w-AlN, Ca-Zn pair (Ca_Al–Zn_Al), charge 0, spin 1, about C1 symmetry, nucleus: Zn with 4 N at 1.98 to 2.04 Å, part of the defect, 3.96 Å from the atom with the most spin / HSE06 hybrid DFT (remark: the isotropic part lacks core polarization) / ⁶⁷Zn A-tensor principal value closest to zero: -10.1 MHz / ⁶⁷Zn principal hyperfine coupling constant (intermediate in magnitude): -15.5 MHz / largest-magnitude principal value of the ⁶⁷Zn hyperfine tensor: -16.7 MHz
wurtzite ZnO, Cu-Sn pair (Cu_Zn–Sn_Zn), charge +2, spin 1/2, about C1 symmetry, nucleus: Zn with 4 O at 1.93 to 2.06 Å, 3.32 Å from the atom with the most spin / HSE06 hybrid DFT (remark: the isotropic part lacks core polarization) / ⁶⁷Zn A-tensor principal value closest to zero: -1.09 MHz / ⁶⁷Zn principal hyperfine coupling constant (intermediate in magnitude): -1.80 MHz / largest-magnitude principal value of the ⁶⁷Zn hyperfine tensor: -2.19 MHz